DFT results

[r²SCAN on HSE06 geometries] quartz (SiO₂) (P3₂21, no. 154), nearest-neighbor P(Si)–As(Si) pair, charge +1, spin 1/2, about C1 symmetry, nucleus: O with 1 P at 1.53 Å and 1 Si at 1.66 Å, 4.32 Å from the atom with the most spin (remark: this charge is never the stable one): quadrupole coupling eQVzz/h of ¹⁷O = -6.97 MHz, net spin on the atom (in its Voronoi cell) = 0.020 electrons
[DFT-HSE06] monoclinic HfO₂ (P2₁/c, no. 14), Ti(Hf), charge +1, spin 1/2, about C1 symmetry, nucleus: O with 3 Hf at 2.03 to 2.18 Å, 2.76 Å from the atom with the most spin (remark: the sign means little, as η is near 1): quadrupole coupling eQVzz/h of ¹⁷O = -1.27 MHz, field-gradient asymmetry η = 0.98